Simulation summary

1. amorphous InGaZnO4, O atom (bonded to 2 In and 1 Ga; 2.39 Å from the defect) at an O vacancy holding one H (charge -1; as H on metal; the missing O was bonded to 2 Ga and 1 Zn; nearest metals Zn at 1.6 Å, Ga at 1.8 Å, Ga at 1.9 Å, Zn at 3.2 Å and In at 3.3 Å): HSE06 on r²SCAN geometries (remark: such values missed their lab check; a learned potential made the glass; it may ionize in a larger cell; metals trap two of the electrons, and in HSE06 such forms are almost never as stable as charge +1) ¹⁷O quadrupole coupling constant (C_Q) 6.52 MHz